When gaseous SiH(NsBu2) (name: (di-sec-butylamido)hydridosilicon) is calculated with G0W0@ωB97X-D3(BJ)//ωB97X-D3(BJ) (remark: not checked against measurements), the binding energy of occupied level 16 (counted from the highest, with levels of like energy grouped) is 21.0 eV, the binding energy of occupied level 17 (counted from the highest, with levels of like energy grouped) is 23.3 eV, the binding energy of occupied level 18 (counted from the highest, with levels of like energy grouped) is 24.3 eV, the binding energy of occupied level 19 (counted from the highest, with levels of like energy grouped) is 25.4 eV and the binding energy of occupied level 20 (counted from the highest, with levels of like energy grouped) is 27.9 eV. When gaseous SiH3(dmae) (name: (2-dimethylaminoethoxy)silane) is calculated with G0W0@ωB97X-D3(BJ)//ωB97X-D3(BJ) (remark: not checked against measurements), the binding energy of occupied level 16 (counted from the highest, with levels of like energy grouped) is 21.6 eV, the binding energy of occupied level 17 (counted from the highest, with levels of like energy grouped) is 23.3 eV, the binding energy of occupied level 18 (counted from the highest, with levels of like energy grouped) is 24.2 eV, the binding energy of occupied level 19 (counted from the highest, with levels of like energy grouped) is 29.0 eV and the binding energy of occupied level 20 (counted from the highest, with levels of like energy grouped) is 31.0 eV. We ran G0W0@ωB97X-D3(BJ)//ωB97X-D3(BJ) on gaseous SeMePh (name: methyl(phenyl)selenium) (remark: not checked against measurements) and found that its binding energy of occupied level 16 (counted from the highest, with levels of like energy grouped) is 20.8 eV, its binding energy of occupied level 17 (counted from the highest, with levels of like energy grouped) is 23.2 eV, its binding energy of occupied level 18 (counted from the highest, with levels of like energy grouped) is 23.6 eV, its binding energy of occupied level 19 (counted from the highest, with levels of like energy grouped) is 24.4 eV and its binding energy of occupied level 20 (counted from the highest, with levels of like energy grouped) is 26.5 eV.